Computed values

We ran DFT (LDA) on an ultrathin sheet of InSbS4 (P2/m) (3 layers thick) and found that its ionization potential is 6.46 eV.
When a GaBNP(11-20) slab (P3m1) (6.4-Å-thick slab) is calculated with MS0, the ionization potential is 5.53 eV.
When a TlHBr2(100) slab (I4/mcm) (11.0-Å-thick slab) is calculated with HISS, the ionization potential is 6.96 eV.
We ran HISS on an Al2Ga2InP5(010) slab (Cm) (7.8-Å-thick slab) and found that its ionization potential is 6.29 eV.
We ran HISS+SOC on a BiCdBaF(100) slab (P4/nmm) (6.9-Å-thick slab) and found that its ionization potential is 3.07 eV.
When a CuBaPS4(100) slab (I-4) (16.9-Å-thick slab) is calculated with DFT-r2SCAN, the ionization potential is 4.95 eV.
When the (11-20) surface of InBSb2 (P3m1) (4.0 Å film) is calculated with DFT-PBEsol, the ionization potential is 4.94 eV.
We ran vdW-DF-C09 on a BiSnCs(11-20) slab (P63mc) (9.2-Å-thick slab) and found that its ionization potential is 3.23 eV.
We ran DFT-HSE06 on the (10-10) surface of CsRb3Au4 (R-3m) (8.3 Å film) and found that its ionization potential is 3.86 eV.
When the (100) surface of barium trisulfide (BaS3) (Aea2) (3.4-Å-thick slab) is calculated with HISS, the ionization potential is 5.02 eV.
We ran AM05 on the (11-20) surface of CsMnBiCl6 (P312) (13.7 Å film) and found that its ionization potential is 5.69 eV.
When a TlCs2Sb(100) slab (Imm2) (9.2-Å-thick slab) is calculated with DFT-PBEsol, the ionization potential is 1.95 eV.
We ran DFT-r2SCAN on an ultrathin sheet of Mo2S2SeTe (Pm) (2 layers thick) (remark: doubtful) and found that its ionization potential is 4.59 eV.
We ran BLYP on a (11-20) surface slab of SrGeF (thickness ≈ 8 Å, indices referred to the ordered cell, Pb substituted for the outermost Ge) and found that its ionization potential is 2.83 eV.
When a (11-20) surface slab of HgMgI2 (thickness ≈ 8 Å, indices referred to the ordered cell, Cl substituted for the outermost I) is calculated with DFT (LDA), the ionization potential is 5.31 eV.
We ran r2SCAN+D3(BJ) on an ultrathin sheet of InGeTe3 (R-3) (2 layers thick) and found that its ionization potential is 5.51 eV.
When the (10-10) surface of potassium chromium disulfide (KCrS2) (P-3m1) (12.4-Å-thick slab) is calculated with SCAN+rVV10, the ionization potential is 4.33 eV.
We ran DFT-r2SCAN on a SnZnBa2(010) slab (P21/m) (14.4-Å-thick slab) and found that its ionization potential is 2.51 eV.
When the (010) surface of Bi2InO4F (C2/m) (8.5 Å film) is calculated with DFT-PBEsol, the ionization potential is 5.53 eV.
When the (11-20) surface of silver gallium telluride (AgGaTe2) (R3m) (6.7-Å-thick slab) is calculated with DFT-HSE06, the ionization potential is 5.55 eV.
We ran DFT-HSE06 on a Si4C3Ge(010) slab (Pmc21) (11.3-Å-thick slab) and found that its ionization potential is 5.52 eV.
When a TaTlSe3(010) slab (Pnma) (5.4-Å-thick slab) is calculated with DFT-PBEsol, the ionization potential is 5.77 eV.
We ran DFT-r2SCAN on the (11-20) surface of InSbSnS (R3m) (4.8 Å film) and found that its ionization potential is 5.15 eV.
We ran MS-PBEl on a Mg2CaAsSb(11-20) slab (P3m1) (9.0-Å-thick slab) and found that its ionization potential is 4.35 eV.